## LiZrBi in P4/nmm
HSE06 results
electronic density of states near the Fermi level (within about 0.2 eV): 0.579 states/eV per atom
G_VRH: 12.66 GPa
Young's modulus (Voigt–Reuss–Hill average): 34.17 GPa
elastic modulus C11: 74.45 GPa
elastic modulus C12: 23.11 GPa
elastic modulus C13: 18.37 GPa

## tetragonal Pb3HgTe4 in P4/mmm, tetragonal
mBEEF results
electronic density of states near the Fermi level (within about 0.2 eV): 0.373 states/eV per atom

## tetragonal AgLa2Y in P4mm, tetragonal
LDA results
electronic density of states near the Fermi level (within about 0.2 eV): 1.347 states/eV per atom
avg. Fermi velocity v_F: 2.706 10⁵ m/s

## hexagonal ordered SrZnGe0.5Sn0.5 in P-6m2, hexagonal, fixed Ba2Zn2GeSn cell
PBEsol+D3(BJ) results
remark: doubtful
electronic density of states near the Fermi level (within about 0.2 eV): 0.301 states/eV per atom

## Ta3Ti3N4 in P4mm
PBEsol results
electronic density of states near the Fermi level (within about 0.2 eV): 0.481 states/eV per atom
G_VRH: 127.6 GPa
Young's modulus (Voigt–Reuss–Hill average): 330.4 GPa
elastic modulus C11: 471.3 GPa
elastic modulus C12: 230.2 GPa
elastic modulus C13: 169.7 GPa

## rhombohedral BaIrNiCu in R3m, rhombohedral, -0.8% equibiaxial strain in (0001)
mBEEF results
electronic density of states near the Fermi level (within about 0.2 eV): 0.566 states/eV per atom
total energy per atom referenced to zero strain: 2.734 meV/atom
⟨σ_∥⟩ (tension positive): -2.585 GPa

## orthorhombic WNbC2 in Amm2, orthorhombic
LDA results
electronic density of states near the Fermi level (within about 0.2 eV): 0.616 states/eV per atom

## tetragonal RhNi3 in I4/mmm, tetragonal, fixed CoNi3 cell
AM05 results
electronic density of states near the Fermi level (within about 0.2 eV): 1.523 states/eV per atom
avg. Fermi velocity v_F: 2.333 10⁵ m/s
DOS spin polarization near E_F: -9.95 %
largest single-site spin moment (m_max): 0.571 μ_B

## tetragonal MoCuPt in I4mm, tetragonal
vdW-DF-cx results
electronic density of states near the Fermi level (within about 0.2 eV): 0.525 states/eV per atom
avg. Fermi velocity v_F: 4.862 10⁵ m/s

## cubic HfMoZn4 in F-43m, cubic
HSE12 results
electronic density of states near the Fermi level (within about 0.2 eV): 0.309 states/eV per atom

## FeSi in P63/mmc
r²SCAN results
electronic density of states near the Fermi level (within about 0.2 eV): 0.722 states/eV per atom
avg. Fermi velocity v_F: 3.793 10⁵ m/s
DOS spin polarization near E_F: -50.55 %
largest single-site spin moment (m_max): 2.215 μ_B
energy per atom referenced to the CsCl-type structure: 645.0 meV/atom

## orthorhombic Y2AgGe in Amm2, orthorhombic
LDA results
electronic density of states near the Fermi level (within about 0.2 eV): 0.752 states/eV per atom
avg. Fermi velocity v_F: 2.618 10⁵ m/s

## tetragonal Tl2PBi in I-42d, tetragonal
LDA results
electronic density of states near the Fermi level (within about 0.2 eV): 0.162 states/eV per atom

## orthorhombic MoNbNi in Ima2, orthorhombic
r²SCAN results
electronic density of states near the Fermi level (within about 0.2 eV): 0.869 states/eV per atom
directionally averaged bare plasma frequency: 3.512 eV
orientation-averaged ρλ product: 12.14 10⁻¹⁶ Ω m²

## monoclinic SbTe5 in P2/m, monoclinic, +2% equibiaxial strain in (001)
PBEsol results
electronic density of states near the Fermi level (within about 0.2 eV): 0.514 states/eV per atom
total energy per atom referenced to zero strain: 2.748 meV/atom
⟨σ_∥⟩ (tension positive): 0.718 GPa

## cubic PdCu4Sb in F-43m, cubic
WC results
electronic density of states near the Fermi level (within about 0.2 eV): 0.399 states/eV per atom

## orthorhombic BaIrRh in Imma, orthorhombic
MS-B86bl results
electronic density of states near the Fermi level (within about 0.2 eV): 1.115 states/eV per atom

## VFeCoSi in F-43m
vdW-DF-cx results
electronic density of states near the Fermi level (within about 0.2 eV): 0.566 states/eV per atom
avg. Fermi velocity v_F: 1.870 10⁵ m/s
DOS spin polarization near E_F: 84.27 %
largest single-site spin moment (m_max): 1.043 μ_B

## rhombohedral InAl3N3As in R3m, rhombohedral
HSE06 results
electronic density of states near the Fermi level (within about 0.2 eV): 0.080 states/eV per atom

## L12-ordered Au3Cu, -4.5% strain along [111], no Poisson relaxation
r²SCAN+D3(BJ) results
remark: doubtful
electronic density of states near the Fermi level (within about 0.2 eV): 0.269 states/eV per atom
avg. Fermi velocity v_F: 9.648 10⁵ m/s

## Ir2CuAl4 in R-3m
PBEsol results
electronic density of states near the Fermi level (within about 0.2 eV): 0.256 states/eV per atom

## trigonal Y2AlN3 in P-3m1, trigonal, fixed Sc2AlN3 cell
WC results
electronic density of states near the Fermi level (within about 0.2 eV): 0.020 states/eV per atom

## orthorhombic Ba6PtAg in Amm2, orthorhombic
PBEsol results
electronic density of states near the Fermi level (within about 0.2 eV): 1.048 states/eV per atom

## rhombohedral Ti6GaO in R-3, rhombohedral
LAK results
electronic density of states near the Fermi level (within about 0.2 eV): 0.734 states/eV per atom